| compound | symmetry | case | method | remark | A_iso(¹⁸¹Ta) [MHz] |
|---|---|---|---|---|---|
| monoclinic ZrO2 | #14 | (Cl_O–Ta_Zr) defect complex, charge +1, spin 1/2, on the O site with 3 Zr at a mean 2.09 Å, about C1 symmetry, nucleus: Ta with 6 O at 2.03 to 2.20 Å and 1 Cl at 2.37 Å, part of the defect and with the most spin | HSE06 | transition-metal guests' couplings missed their lab check; much of the isotropic part may be the PAW potential's error; the PAW potential made test molecules' isotropic parts too large; the orbital term is left out, and may be large; the isotropic part lacks core polarization; in a test radical the isotropic part was over 25% off the all-electron value | -417 |
| HfZrO4 | #7 | (La_Hf–Ta_Hf) defect complex, polar orthorhombic phase, Hf and Zr in alternate (001) planes, charge +1, spin 1/2, about C1 symmetry, nucleus: Ta with 7 O at 1.87 to 2.27 Å, part of the defect, 3.75 Å from the atom with the most spin | DD-PBE0 on HSE06 geometries | transition-metal guests' couplings missed their lab check; a lower, rearranged state exists; the PAW potential made test molecules' isotropic parts too large; the isotropic part lacks core polarization | -0.16 |